r2SCAN predicts that Ge substituting for N in SrNbNO2 (space group Ima2) (1 in 6) (remark: doubtful) has a net spin moment of the cell of 0.500 μB and a largest spin moment on one atom of 0.134 μB.
HSE06 gives the point defect V_{Pd}⁰ (next to 12 Pd) in MnPd₇ (space group Fm-3m) (32-atom cell) (remark: not the ground state; doubtful) a net spin moment of the cell of 28.17 μB.
r²SCAN+rVV10 predicts that the point defect Mn_{Fe} in AsFeO₄ (space group P-1) (1 in 10) has a net spin moment of the cell of 1 μB and a largest spin moment on one atom of 3.952 μB.
SCAN+rVV10 predicts that the point defect Be_{B} in AlBLi₂S₄ (space group I-4) (1 in 8) (remark: doubtful: the moment doesn't fit the electron count, so bands are partly filled on this k-mesh) has a net spin moment of the cell of 0.750 μB and a largest spin moment on one atom of 0.054 μB.
r2SCAN gives the point defect Csᵢ⁰ in CsTe₂Ti (space group C2/c) (32-atom cell) a net spin moment of the cell of 9 μB and a largest spin moment on one atom of 1.159 μB.
r²SCAN+D3(BJ) gives the point defect Mg_{Si} in O₂Si (space group P6₃22) (25% Mg) a net spin moment of the cell of 2 μB and a largest spin moment on one atom of 0.476 μB.
LDA predicts that the point defect V_{H}⁰ (site 1 of 2) in CaH₄O₄P₂ (space group C2/c) (66-atom cell) has a net spin moment of the cell of 1 μB and a largest spin moment on one atom of 0.226 μB.
PBEsol predicts that a substitutional rhenium impurity at the tin site in kesterite Cu2ZnSnSe4 (substitution level 1/5) has a net spin moment of the cell of 1.074 μB and a largest spin moment on one atom of 0.546 μB.